{"compound": "Cu2CdSnSe2S2", "space_group": "Fmm2", "method": "DFT-r2SCAN", "E_f [eV/atom]": -0.48}
{"compound": "δ-Sb2Te", "method": "r²SCAN+rVV10", "S11 + S12 at 0 K [1/TPa]": 13.7, "s13(0 K) [1/TPa]": -10.0, "s33(0 K) [1/TPa]": 44.9}
{"compound": "C6H12Cl2GeSe2", "space_group": "Cmc21", "method": "r²SCAN+rVV10 and r²SCAN", "phonon frequency ω of the mode with the highest Raman intensity [1/cm]": 144, "integrated intensity of the strongest Raman line as a percentage of the total": 32, "Raman efficiency of the strongest peak [×10⁻⁹ per cm per sr]": 2000, "differential Raman cross section per unit volume summed over all lines [×10⁻⁹ per cm per sr]": 6300, "⟨ε∞⟩": 3.68}
{"compound": "Bi4VTe7", "space_group": "P-3m1", "method": "r²SCAN+rVV10", "Bi c-axis RMS displacement at 298 K [Å]": 0.133, "square root of the mean-square displacement (MSD) of Bi along an axis normal to c at 298 K [Å]": 0.113, "V c-axis RMS displacement at 298 K [Å]": 0.113, "square root of the mean-square displacement (MSD) of V along an axis normal to c at 298 K [Å]": 0.092, "Te c-axis RMS displacement at 298 K [Å]": 0.116, "square root of the mean-square displacement (MSD) of Te along an axis normal to c at 298 K [Å]": 0.103}